According to GGA-PBEsol, a substitutional Nb impurity at the Ga site in β-Ga$_{2}$O$_{3}$ (octahedral Ga site, +2 charge state) has an on-site force constant of Nb (softest direction) of 23.5 eV/Å², an on-site force constant of Nb (intermediate direction) of 27.3 eV/Å² and an on-site force constant of Nb (stiffest direction) of 33.6 eV/Å².

According to r²SCAN, an isolated 0.64 nm thick (110) slab of AlIr in Pm$\bar{3}$m, cubic (3-atomic-layer slab, ordered H adsorption on the top side at a coverage of 7.9 × 10¹⁴ atoms/cm²) (remark: this method missed its lab check on elements' work functions) has a work function (mean of the top and bottom faces) of 5.20 eV.

According to ωB97X-D3(BJ), gaseous Sb(SH)3⁻ (doublet, anion of: tris(sulfanyl)antimony) has a Hirshfeld charge on the Sb atom of 0.08 e, a least positive Hirshfeld charge on one sulfanyl ligand of -0.44 e, a most positive Hirshfeld charge on one sulfanyl ligand of -0.22 e, a Hirshfeld spin population on the Sb atom of 0.76, a lowest Hirshfeld spin population on one sulfanyl ligand of 0.07 and a highest Hirshfeld spin population on one sulfanyl ligand of 0.09.

According to rev-vdW-DF2, the band of the antisymmetric N-H stretch of hydrogen-bonded NH2 bonded to Si (one mode per cell) at the reacting site before the step N-MoCl4* + NH3 → N-MoCl3(NH2)* + HCl (earlier: MoCl5 binds at N-H and loses Cl as HCl; one surface proton had also moved) on (0001) surface of β-Si$_{3}$N$_{4}$ bearing 6.0 NH$_{2}$ and 6.0 NH per square nanometer (computational cell 1.5 nm² in area) (remark: not checked against measurements) has an infrared intensity (per cell, field normal to the surface) of 15 km/mol.

At the r²SCAN level, Ru migration by the vacancy mechanism in HfN in Fm-3m (on Hf's site, paired with a vacancy of Hf, rich limits set by the pure elements or spontaneous vacancies, ignoring other compounds) (remark: this method missed its lab check; a lower path may be missing; diffusion in real samples may be far faster) shows an activation energy of diffusion with equilibrium vacancies (Hf-rich) of 3.64 eV and an activation energy of diffusion with equilibrium vacancies (N-rich) of 2.76 eV.

At the rev-vdW-DF2 level, H$_{2}$_ads + Cl_ads -> HCl_ads + H_ads on Al$_{3}$Sc(111) (mixed Al/Sc-terminated) (remark: not checked against measurements) shows a reaction energy (each species adsorbed separately) of 1.23 eV.

At the harmonic transition-state theory on optB88-vdW//rev-vdW-DF2 level, the SiH$_{2}$I* → SiH$_{2}$* + I* step on ruthenium/silicon-terminated CsCl-type RuSi(110) (remark: the same calculation in rev-vdW-DF2 missed its lab check on barriers; no saddle was found on the path) shows a log10 of the forward rate constant in s⁻¹ (200 °C) of 11.5, a log10 of the forward rate constant in s⁻¹ (300 °C) of 11.8, a log10 of the forward rate constant in s⁻¹ (400 °C) of 12.1 and a log10 of the backward rate constant in s⁻¹ (300 °C, per site at unit coverages) of 11.2.

At the HSE06-D3(BJ)//r2SCAN+rVV10 level, the reaction Hacac → acac* + H* (by O-H scission; Hacac = acetylacetone (enol)) on a-Al$_{2}$O$_{3}$ (7.2 OH/nm²) (1.11 nm² of surface per supercell) (remark: not checked against measurements; one patch of a glass that a learned potential made; the slab has a lower form) shows a reaction energy (from the separated reactants to the adsorbed products, with the surface annealed) of -1.09 eV.

At the rev-vdW-DF2 level, an adatom of O on free-standing monolayer SnS (puckered) (remark: not checked against measurements) shows a binding energy of the free neutral atom to the sheet (positive if bound) of 3.98 eV.

At the HSE06 (partly with r2SCAN force constants) + T-matrix and Boltzmann transport level, a substitutional Bi impurity at the Ge site in zinc-blende GeSi in F$\bar{4}$3m, cubic (ordered model, q = +1, n$_{def}$ = 1×10²⁰ cm⁻³, without phonon-carrier scattering) (remark: the same calculation in r2SCAN missed its lab check on dopants that give free carriers; the real, disordered material conducts heat much less well) shows a lattice thermal conductivity at 300 K (free paths limited by boundaries to 20 nm) of 8.25 W/(m K), a lattice thermal conductivity at 300 K (free paths limited by boundaries to 100 nm) of 16.7 W/(m K) and a lattice thermal conductivity at 300 K (free paths limited by boundaries to 1000 nm) of 27.1 W/(m K).

At the r2SCAN on HSE06 geometries level, interstitial Ge in diamond-cubic Ge in Fd-3m (at the measured lattice, charge +1, spin 1/2, about Cs symmetry, nucleus: Ge with 6 Ge at 2.47 to 2.88 Å, part of the defect, 2.49 Å from the atom with the most spin) (remark: this charge is never the stable one; the isotropic part lacks core polarization) shows an isotropic ⁷³Ge hyperfine coupling a of 4.12 MHz and an axial ⁷³Ge hyperfine coupling b (A∥ = a + 2b) of -4.79 MHz.

According to ωB97M-V//r2SCAN+rVV10, the reaction Cl* + SiH4 → H* + SiH3Cl on Cl-terminated Si(100)-(2×1), one Cl per surface dimer atom (1.18 nm² of surface per supercell) (remark: not checked against measurements; the gaseous product is hardly bound there) has a reaction energy (from the separated reactants to the adsorbed products) of -0.08 eV.

According to r2SCAN on r2SCAN+rVV10 geometries, a surface O atom (bonded to H and Si, and to Ga of the adsorbate; donating an H bond to O; 0.1 Å below the adsorbate-free surface's top heavy atom) beside the adsorbed product of the step O-GaEt2* + H2O → O-GaEt(OH)* + C2H6 (earlier: GaEt3 binds at O-H and loses Et as C2H6) on hydroxylated α-cristobalite SiO$_{2}$(101) (single silanols, 4.9 OH/nm²) (adsorbate coverage of 0.61 per nm²) (remark: the product may have lower forms) has a Bader charge of O (ground state) of -1.46 e and a Bader charge of O (with the core hole, counting its charge) of -1.03 e.

According to LDA, w-Al$_{0.67}$Sc$_{0.33}$N:(Mg,O) with Mg substituting 4.17% of cations and O substituting 4.17% of anions (unstressed, one Al$_{30}$Sc$_{16}$Mg$_{2}$N$_{46}$O$_{2}$ SQS, uniform polarity inversion across the flat-layer hexagonal state) has a spontaneous polarization (half the charge switched along c) of 100.6 μC/cm².

At the scalar-relativistic Hartree-Fock level, a pair of neutral Sn and Cs atoms in vacuum (head-on approach along the lowest potential curve found, at the stated c.m. energy) (remark: not checked against measurements) shows a distance of closest approach (at 1000 eV) of 0.748 Å and a distance of closest approach (at 3000 eV) of 0.535 Å.

At the PBE0-D3(BJ) level, the gas-phase reaction Ca(NEt2)2 → Ca(NEt2) + NEt2 (remark: not checked against measurements) shows a bond dissociation enthalpy at 298 K of 268.0 kJ/mol and a reaction entropy at 298 K and 1 bar of 179 J/(mol K).

At the LDA level, a vdW trilayer of WS$_{2}$ (AbA, bottom), MoS$_{2}$ (CaC, middle) and WS$_{2}$ (AbA, top) (stacking sequence read from the bottom up, capital letters denote anions, lattice-matched by strain) (remark: not checked against measurements) shows a spacing between the facing atomic planes of layers 1 and 2 (from the bottom) of 2.923 Å and a spacing between the facing atomic planes of layers 2 and 3 (from the bottom) of 2.923 Å.

According to LAK on r2SCAN geometries, an O atom (bonded to 1 In, 1 Ga and 1 Zn; to 2 In, 1 Ga and 1 Zn without the defect; 3.82 Å from the defect) at an O vacancy holding two H (charge 0; as two H on metals; the missing O was bonded to 1 In, 1 Ga and 1 Zn; nearest metals Ga at 1.8 Å, Zn at 2.2 Å, In at 2.3 Å, Zn at 2.8 Å and Ga at 3.6 Å) in amorphous-phase InGaZnO$_{4}$ (remark: such values missed their lab check; a learned potential made the glass; includes a lasting rearrangement of the glass) has a quadrupole coupling C_Q of ¹⁷O of -2.37 MHz.

According to RPBE-D3//r2SCAN+rVV10, SiMe2(NMe2)2 adsorbed on bare AlN(10-10) (coverage 1.08 per nm², reacted: split into SiC4H12N (on Al and N) and C2H6N (on Al), 1 Si-N bond opened) (remark: not checked against measurements; other products may be lower) has a reactive adsorption energy from the gas (negative if exothermic) of -3.77 eV.

At the r2SCAN+rVV10 level, a freestanding (001)-oriented rutile TiO$_{2}$ (P42/mnm) film 10 cation layers thick (2×2 supercell, 2 H$_{2}$O adsorbed on each surface per 84 Å² cell) (remark: not checked against measurements) shows a mean cation Bader charge in cation layer 1 (counted from the surface, mean of both faces) of 2.27 e, a mean cation Bader charge in cation layer 2 (counted from the surface, mean of both faces) of 2.30 e, a mean cation Bader charge in cation layer 3 (counted from the surface, mean of both faces) of 2.34 e, a mean cation Bader charge in cation layer 4 (counted from the surface, mean of both faces) of 2.35 e and a mean cation Bader charge in cation layer 5 (counted from the surface, mean of both faces) of 2.36 e.

According to ωB97M-V/SMD//B3LYP-D4, the Si–O bond-breaking reaction of the SiO$_{2}$ model cluster Si(OSiH$_{3}$)F$_{2}$-OSiH$_{3}$ with HO$_{2}$⁻ (O–O bond retained) in water (plus 3 explicit H2O, etchant conc. 1 M, proceeding associatively) (remark: this method missed its lab check; no saddle was found, so a constrained structure stands in for it) has a Gibbs energy of the first transition state relative to the separated reactants (Si-O forms, 25 °C) of 27.1 kJ/mol.

At the HSE level, Mn_Mo–V_Te complex in free-standing monolayer 2H-MoTe$_{2}$ (remark: a hybrid suits the metal reservoir poorly; not checked against measurements) shows a formation energy when neutral (from α-Mn, bcc Mo and solid Te) of 2.72 eV.

At the a mean-field microkinetic model on optB88-vdW//rev-vdW-DF2 (worse than guessing on published processes) level, thermal atomic layer deposition of Rh on Rh(111) using [RhCl(CO)$_{2}$]2, O$_{2}$ and H$_{2}$, pulsed in that order (doses: 10 Pa for 2 s then 100 Pa for 10 s then 100 Pa for 10 s, with 5 s purges) (remark: this model missed its lab check; the model has no sink for the precursor's carbon, so any that stays limits growth; near this end, growth may be false, as it's under a layer whose volatility is assumed) shows a lowest temperature of the ALD window (scanned from 50 to 400 °C) of 75 °C.

At the HISS level, H interstitial in amorphous In-Ga-Zn-O (In:Ga:Zn = 1:2:1) (remark: a learned potential made the glass; not checked against measurements; leaves out levels buried in the valence band; some of its traps are shallow in r2SCAN, and may ionise in a larger cell) shows a standard deviation over sites of the filled Kohn-Sham defect level (charge -1, as a hydroxyl beside two trapped electrons) of 0.62 eV.

According to rev-vdW-DF2//r2SCAN+rVV10, N$_{2}$O adsorbed at a hydroxylated wurtzite ZnO(0001) surface bearing 5.6 OH in bridging sites per nm² (associative (non-dissociative) adsorption at 0.92 nm⁻²) (remark: not checked against measurements; the slab has an unscreened polarization field) has an adsorption energy (negative if bound) of -0.19 eV.

At the PBE0-D3(BJ)//ωB97X-D3(BJ) level, the gas-phase dissociative electron attachment e⁻ + SiMe2(NH2) → SiMe(NH2) + CH3⁻ (remark: not checked against measurements) shows a thermochemical threshold energy at 0 K of 2.28 eV.

At the CCSD(T)//ωB97X-D3(BJ) level, the I⁻ + BaI⁺ ion-pair channel of gas-phase BaI$_{2}$ under electron impact (remark: not checked against measurements) shows a thermochemical threshold energy at 0 K of 5.84 eV.

At the HSE level, an O vacancy with added H near the interface of SiO2 on the polar faces of GaN (0.7 Å from the Ga-face GaN (0001) interface (interface 1) into the amorphous SiO$_{2}$) (remark: one site in one model; includes a wider rearrangement of the stack; this method missed its lab check) shows a transition level above valence band of GaN (+1/-1) of 2.60 eV.

At the rev-vdW-DF2 level, the Pt adatom defect in free-standing monolayer h-BN (remark: not checked against measurements) shows a binding energy of the free neutral atom to the sheet (positive if bound) of 1.81 eV.

At the rev-vdW-DF2 level, the H-elimination step cyclo[CH(O)CH$_{2}$CH$_{2}$CHCHCH]* → cyclo[CH(O)CH$_{2}$CHCHCHCH]* + H* on an Mo(110) slab (remark: this method missed its lab check) shows an activation barrier from the adsorbed reactant of 0.22 eV.

According to RPBE//rev-vdW-DF2, CCHCHCHC adsorbed on Si/Ti-terminated C54-TiSi2(131) (axes a < b < c) (remark: the same calculation in rev-vdW-DF2 missed its lab check) has a formation energy (against CH4(g) and H2(g)) of 6.68 eV.

According to rev-vdW-DF2, one Ir atom filling a monovacancy 2.2 Å beneath the W(110) surface (remark: this method missed its lab check on pure metals) has a substitution energy (Ir taken from solid Ir, W returned to solid W) of 0.71 eV and a segregation energy (from the like site 4.4 Å deep, negative if this site is favored) of 0.01 eV.